r2SCAN run on Mn₃Co₄Al (1 1 2) surface [I4/mmm, no. 139] finished: work function φ = 4.12 eV
r2SCAN+rVV10 run on pre-perovskite PbTiO₃ [I4/m, no. 87] finished: bulk modulus B0 = 73 GPa [measured: PbTiO3 (tetragonal perovskite, P4mm): bulk modulus = 85.7 GPa (X-ray diffraction)]
r2SCAN+rVV10 run on SbAs₃Te₆ (1 0 2̄) surface [P2₁/m, no. 11] finished: ionization energy = 4.82 eV
r2SCAN+U run on TiV₂O₄ [P1̄, no. 2] finished: formation enthalpy = -2.63 eV/atom
r2SCAN+rVV10 run on CaAg (1 1 1) surface [Cmcm, no. 63] finished: surface formation energy = 0.77 J m-2
r2SCAN+U run on delafossite CuFeO2 [R-3m] finished: formation enthalpy = -1.27 eV/atom [measured: formation enthalpy = -127.3 kcal/mol (single crystal, 298 K)]
optB86b-vdW run on Ge2Se3 [P-3m1] finished: formation enthalpy = -0.21 eV/atom
r2SCAN run on ThScSn [I4/mmm, no. 139] finished: calculated energy band gap = 0.00 eV
r2SCAN run on ZrMoMn [Cmcm, no. 63] finished: reflectance at a wavelength of 58.4 nm from time-dependent density functional theory = 10.0 %, reflectance at a wavelength of 30.4 nm from time-dependent density functional theory = 2.08 %, absorption length at 58.4 nm (TDDFT) = 12.5 nm, absorption length at 30.4 nm (TDDFT) = 9.0 nm
strained cells' levels (r2SCAN, without spin-orbit coupling) run on BiAs₂S₄ [P1, no. 1] finished: conduction-band deformation potential = 1.5 eV
r2SCAN run on La2Pd2O5 [P42/m] finished: a-axis lattice thermal conductivity at 300 K (r2SCAN, phonon BTE) = 7.43 W/m-K, phonon thermal conductivity along b at 300 K from r²SCAN Boltzmann transport calculations = 7.43 W/m-K, phonon thermal conductivity along the c axis at 300 K from r2SCAN Boltzmann transport calculations = 10.37 W/m-K, phonon mean free path at 50% cumulative lattice thermal conductivity at 300 K (BTE, r2SCAN) = 82.3 nm, average LTC at 300 K excluding isotope scattering, from r2SCAN Boltzmann transport calculations = 8.55 W/m-K, relative weight of four-phonon processes in the scattering of heat-conducting phonons at 300 K (r2SCAN Boltzmann transport) = 3.5 %
r2SCAN run on D019 ZrNi₃ [P6₃/mmc, no. 194] finished: ρ = 8.66 g cm⁻³, energy relative to the most stable decomposition products = -31 meV per atom, cohesive energy of the solid = 5.33 eV/atom, density of states at the Fermi level = 0.32 per eV per atom [measured: density = 8.3 g/cm³]
r2SCAN run on Hf₂ZrC₂ [R3̄m, no. 166] finished: cell volume per atom = 15.2 Å³ per atom
phonons alone in PBEsol, with the spins held in order, at 300 K run on CoBe8 [I4/mmm] finished: phonon-limited electron mean free path at 300 K = 13.0 nm, resistivity due to electron-phonon scattering at 300 K = 13.01 μΩ·cm
HSE06 run on Cu2CdO4 [I41/a] finished: lattice thermal conductivity (LTC) along the highest-LTC direction, HSE06-BTE, 300 K = 8.98 W/m-K, HSE06 gain in phonon thermal conductivity at 300 K on removing isotope scattering = 1.14 %
r2SCAN run on hexagonal FeGe [P6/mmm], (10-13) surface finished: work function φ = 4.67 eV